Computed values

According to r2SCAN meta-GGA, the (110) La3Au2Si4 surface (#12) (7.9 Å film) has a surface energy γ of 1.12 J/m^2. According to DFT-LDA, the (100) surface of Na2ZnPH (P21/m) (12.0 Å film) (remark: doubtful: it includes the strain energy of another functional's geometry) has a surface energy γ of 0.40 J/m^2. At the PET-OMat-S (machine-learned potential) level, the (11-20) SrNiCu2 surface (#160) (10.3 Å film) shows a surface energy γ of 1.04 J/m^2. According to Stillinger-Weber (force field), the (010) Hg3SSe2 surface (#9) (19.3 Å film) has a surface energy γ of 0.59 J/m^2. According to HISS, the (110) Sr3BeN2O surface (#123) (13.2 Å film) (remark: doubtful: it includes the strain energy of another functional's geometry) has a surface energy γ of 0.60 J/m^2. At the HSE06 hybrid DFT level, the (110) PtNiSb4 surface (#10) (12.6 Å film) (remark: doubtful: it includes the strain energy of another functional's geometry) shows a surface energy γ of 0.65 J/m^2. According to SevenNet-l3i5 (machine-learned potential), the (100) surface of Ti2Ni2Al (P4/mbm) (6.7 Å film) has a surface energy γ of 1.87 J/m^2. At the r²SCAN+rVV10 level, the (100) Zr2FeSi2 surface (#127) (6.1 Å film) shows a surface energy γ of 2.44 J/m^2. According to PET-MAD-S 1.6 (machine-learned potential), the (110) LiPdH surface (#123) (9.7 Å film) has a surface energy γ of 0.94 J/m^2. According to SG4, the (0001) surface of Ag3InGa3 (P63/mmc) (9.5 Å film) (remark: doubtful: it includes the strain energy of another functional's geometry) has a surface energy γ of 0.63 J/m^2. At the r2SCAN meta-GGA level, the (010) La4AuBr5 surface (#12) (4.1 Å film) shows a surface energy γ of 0.53 J/m^2. At the r2SCAN meta-GGA level, the (110) Rh2Sn surface (#62) (8.4 Å film) shows a surface energy γ of 1.75 J/m^2.